Simulation summary

Q: What does HSE06 hybrid DFT give for the vacancy–gallium complex (V_O–Ga_Hf) in ZrHfO4 in Pc (polar orthorhombic phase, Hf and Zr in alternate (001) planes, charge +2, spin 1/2, on the O site with 2 Hf and 1 Zr at a mean 2.11 Å, about C1 symmetry, nucleus: Zr with 7 O at 2.02 to 2.32 Å, 2.32 Å from the atom with the most spin)?
A: The quadrupole interaction constant eQV_zz/h for zirconium-91 is -39.0 MHz, the ηQ is 0.38, the Voronoi spin population of the atom is -0.011 electrons, the PAW-sphere s spin population of the atom is -0.002 electrons, the integrated p spin density inside the atomic PAW sphere is -0.001 electrons and the d-orbital spin population in the atom's PAW sphere is -0.007 electrons.

Task: estimate the PBEsol on HSE06 geometries result for the niobium–fluorine complex (Nb_Zr–F_O) in baddeleyite (ZrO2) (charge +1, spin 1/2, on the O site with 3 Zr at a mean 2.09 Å, about C1 symmetry, nucleus: Zr with 7 O at 2.05 to 2.31 Å, 3.5 Å from the atom with the most spin) (remark: not checked against measurements).
Answer: quadrupole interaction constant eQV_zz/h for zirconium-91 -27.3 MHz

Q: What does r²SCAN on HSE06 geometries give for a silicon vacancy (V_Si) in ZrSiO4 in I4_1/amd (charge 0, spin 1, about C1 symmetry, nucleus: Zr with 8 O at 2.03 to 2.46 Å, 3.39 Å from the atom with the most spin) (remark: a lower, rearranged state exists; the state is in doubt)?
A: The quadrupole interaction constant eQV_zz/h for zirconium-91 is -44.4 MHz and the Voronoi spin population of the atom is 0.007 electrons.